First-principles data

According to AFQMC on the volume (with the RPA's size correction), ordered ZnGe0.5Si0.5As2 (space group #82) has a V_AFQMC of 22.00 Å³ per atom, an AFQMC volume correction of 0.0 % and a B_0 (AFQMC) of 74 GPa.
At the AFQMC on the volume (with the RPA's size correction) level, Cu1 Ga1 Te4 Zn2 (space group #121) shows a V_AFQMC of 27.70 Å³ per atom, an AFQMC volume correction of -0.8 % and a B_0 (AFQMC) of 54 GPa.